First-principles data

When rhombohedral YCsO<sub>2</sub> in #166 is calculated with SG4, the lowest ω<sub>opt</sub>(Γ) (< 0 if imaginary) is 54.33 cm^-1.

We ran DFT-LDA on tetragonal Ir<sub>3</sub>VTi<sub>4</sub> in #139 and found that its mean density of states in a window of roughly ±0.2 eV centred on E<sub>F</sub> is 0.514 states/eV per atom.